[GFN1-xTB (tight binding)] δ-titanium nitride: incompressibility = 237 GPa; vs measured: bulk modulus = 270 GPa (polycrystal, 298 K)
[r²SCAN] Ga2In4P3As3 [No. 8]: calculated band gap Eg = 0.66 eV
[AM05] PdPt [No. 166], same cell size and shape as FePd: density of states N(E) averaged over approximately EF ± 0.2 eV = 1.656 states/eV per atom, average band velocity magnitude at EF = 3.831 10⁵ m/s
[rev-vdW-DF2] AlBNAs [No. 8]: enthalpy of formation = -0.35 eV per atom
[AM05] rhombohedral barium titanate, +2% (0001) biaxial strain: hole effective mass mh* harmonically averaged over directions = 1.361 m₀, ΔE vs. the undeformed cell = 8.700 meV/atom, mean in-plane stress (negative in compression) = 5.404 GPa
[GGA-PBE] RbK5S6 [No. 38], -3% (100) biaxial strain: maximum distance from K to its first-shell neighbors = 3.323 Å, strain along the (100) plane normal = 2.871 %
[MACE-MPA-0 (machine-learned potential)] TiZrSi2O8 [No. 1]: cell volume per atom = 20.6 Å3/atom
[r²SCAN] LuYF6 [No. 10] (remark: without LO-TO splitting): highest Γ-point phonon frequency = 468 1/cm